Compound, Space group, System, Functional, Remark, ¹⁷⁷Hf principal hyperfine coupling constant (smallest in magnitude) [MHz], Intermediate-magnitude principal value of the ¹⁷⁷Hf hyperfine tensor [MHz], Principal component of A(¹⁷⁷Hf) with the largest absolute value [MHz]
ferroelectric orthorhombic hafnium oxide, -, "substitutional Ta on the Hf site, charge 0, spin 1/2, about C1 symmetry, nucleus: Hf with 7 O at 2.04 to 2.26 Å, 3.38 Å from the atom with the most spin", HSE06, hardly checked against measurements for such a metal; the electron may be partly the host's own; the isotropic part lacks core polarization, 11.8, 12.8, 13.2
zircon-type hafnium silicate, -, "substitutional Sn on the Hf site, charge +1, spin 1/2, about C1 symmetry, nucleus: Hf with 8 O at 2.05 to 2.28 Å, 2.12 Å from the atom with the most spin", HSE06, the isotropic part lacks core polarization, -15.8, -17.0, -18.3
HfZrO4, Pc, "F on O's site next to La on Hf's site, polar orthorhombic phase, Hf and Zr in alternate (001) planes, charge -1, spin 1/2, on the O site with 1 Hf and 2 Zr at a mean 2.11 Å, about C1 symmetry, nucleus: Hf with 7 O at 2.05 to 2.25 Å, 3.21 Å from the atom with the most spin", HSE06, hardly checked against measurements for such a metal; the isotropic part lacks core polarization, 0.22, -9.74, -12.3
α-quartz silica, -, "substitutional Ge on the Si site neighboring substitutional Hf on the Si site, charge -1, spin 1/2, about C1 symmetry, nucleus: Hf with 5 O at 1.92 to 2.55 Å, part of the defect, 3.14 Å from the atom with the most spin", HSE06, "a lower, rearranged state exists; the isotropic part lacks core polarization", 3.31, 3.70, 4.24
aluminum nitride (AlN), -, "substitutional Hf on the Al site neighboring substitutional Mg on the Al site, charge +1, spin 1/2, about Cs symmetry, nucleus: Hf with 5 N at 2.01 to 2.92 Å, part of the defect, 5.03 Å from the atom with the most spin", HSE06, the isotropic part lacks core polarization, 4.15, 4.16, 5.93